DFT results

With EAM (force field), we obtain for Ta$_2$CuPdAl$_2$ (C2/m, monoclinic) (remark: doubtful: it relaxed to a cell whose proportions differ from the given one's by over 8%) a G$_{Hill}$ of 37.49 GPa, a VRH-averaged elastic modulus E of 103.0 GPa, a ν$_H$ of 0.373, an isotropic aggregate V$_P$ of 4.287 km s⁻¹, a speed of sound (shear waves, polycrystal) of 1.928 km s⁻¹ and a Debye temperature derived from elastic moduli of 256.5 K.
With SevenNet-l3i5 (machine-learned potential), we obtain for Ta$_4$WN$_5$ (P$\bar{6}$m2, hexagonal) a G$_{Hill}$ of 151.4 GPa, a VRH-averaged elastic modulus E of 388.1 GPa, an elastic tensor component C$_{11}$ of 497.7 GPa, an elastic tensor component C$_{12}$ of 232.4 GPa, an elastic tensor component C$_{13}$ of 137.5 GPa and an elastic tensor component C$_{33}$ of 657.0 GPa.
Calculations on Ca$_3$SeC$_3$ (P$\bar{6}$m2, hexagonal) with WC yield a G$_{Hill}$ of 30.74 GPa, a VRH-averaged elastic modulus E of 79.36 GPa, an elastic tensor component C$_{11}$ of 113.2 GPa, an elastic tensor component C$_{12}$ of 64.27 GPa and an elastic tensor component C$_{13}$ of 21.38 GPa.
With PET-MAD-S 1.6 (machine-learned potential), we obtain for ScPt2Ga (I4/mmm) a G$_{Hill}$ of 43.88 GPa, a VRH-averaged elastic modulus E of 119.8 GPa, an elastic tensor component C$_{11}$ of 179.3 GPa, an elastic tensor component C$_{12}$ of 130.3 GPa, an elastic tensor component C$_{13}$ of 127.6 GPa and an elastic tensor component C$_{33}$ of 212.4 GPa.
With MACE-MPA-0 (machine-learned potential), we obtain for InB$_5$P$_3$Sb$_3$ (P3m1, trigonal) a G$_{Hill}$ of 21.85 GPa, a VRH-averaged elastic modulus E of 58.43 GPa, an elastic tensor component C$_{11}$ of 138.8 GPa, an elastic tensor component C$_{12}$ of 60.97 GPa, an elastic tensor component C$_{13}$ of 23.16 GPa and an elastic tensor component C$_{33}$ of 80.34 GPa.
Calculations on Cu$_2$TlAlS$_4$ (I$\bar{4}$, tetragonal) with DFT (PBEsol) yield a G$_{Hill}$ of 27.70 GPa, a VRH-averaged elastic modulus E of 74.22 GPa, an elastic tensor component C$_{11}$ of 100.4 GPa, an elastic tensor component C$_{12}$ of 65.24 GPa, an elastic tensor component C$_{13}$ of 66.06 GPa and an elastic tensor component C$_{33}$ of 98.27 GPa.
With PET-OMAD-S (machine-learned potential), we obtain for Sc$_4$PbGe$_3$ (Cm, monoclinic) a G$_{Hill}$ of 47.56 GPa, a VRH-averaged elastic modulus E of 120.5 GPa, a highest Γ-point phonon frequency of the simulation cell of 273.0 1/cm, an excess enthalpy over a mechanical mixture of Cmcm ScPb and Cmcm ScGe of 71.68 meV atom⁻¹, a ν$_H$ of 0.267 and an isotropic aggregate V$_P$ of 4.890 km s⁻¹.
With DFT (PBEsol), we obtain for RbTlGeCl$_5$Br (Imm2, orthorhombic) a G$_{Hill}$ of 7.82 GPa, a VRH-averaged elastic modulus E of 20.12 GPa, a highest Γ-point phonon frequency of the simulation cell of 300.1 1/cm, an excess enthalpy over a mechanical mixture of I4mm Rb$_2$GeCl$_5$Br and I4mm Tl$_2$GeCl$_5$Br of 1.408 meV atom⁻¹, a ν$_H$ of 0.286 and an isotropic aggregate V$_P$ of 2.472 km s⁻¹.
With DFT (PBEsol), we obtain for Cd$_7$S$_3$Te$_4$ (Imm2, orthorhombic) a G$_{Hill}$ of 15.34 GPa, a VRH-averaged elastic modulus E of 41.52 GPa, a ν$_H$ of 0.353, an isotropic aggregate V$_P$ of 3.486 km s⁻¹ and a speed of sound (shear waves, polycrystal) of 1.661 km s⁻¹.
With DFT (PBEsol), we obtain for NbRuAs (F$\bar{4}$3m, cubic) a G$_{Hill}$ of 71.30 GPa, a VRH-averaged elastic modulus E of 191.3 GPa, an elastic tensor component C$_{11}$ of 277.6 GPa, an elastic tensor component C$_{12}$ of 162.6 GPa and an elastic tensor component C$_{44}$ of 82.38 GPa.
Calculations on ordered Mg$_{0.25}$Hg$_{0.75}$Se$_{0.25}$S$_{0.25}$Te$_{0.5}$ (Pm, monoclinic) with MACE-MPA-0 (machine-learned potential) yield a G$_{Hill}$ of 13.58 GPa, a VRH-averaged elastic modulus E of 36.37 GPa, a ν$_H$ of 0.339, an isotropic aggregate V$_P$ of 2.957 km s⁻¹, a speed of sound (shear waves, polycrystal) of 1.459 km s⁻¹ and a Debye temperature derived from elastic moduli of 153.2 K.
With DFT (PBEsol), we obtain for Ba$_4$Y$_3$BiO$_{10}$ (P1, triclinic) a G$_{Hill}$ of 18.31 GPa, a VRH-averaged elastic modulus E of 48.20 GPa, a ν$_H$ of 0.316, an isotropic aggregate V$_P$ of 3.530 km s⁻¹ and a speed of sound (shear waves, polycrystal) of 1.831 km s⁻¹.